Computed values

the study of doping limits (r²SCAN, against HSE06's band edges) run on LiGe2SiP3 (space group Pmc21) finished: p-type pinning energy relative to the VBM = 0.62 eV, n-type doping limit below the CBM = 0.60 eV, lower of the two doping limits, each measured into the gap from its band edge = 0.60 eV
hybrid DFT (HSE06) run on In2GaBAs4 (space group I-4) finished: theoretical band gap = 1.2 eV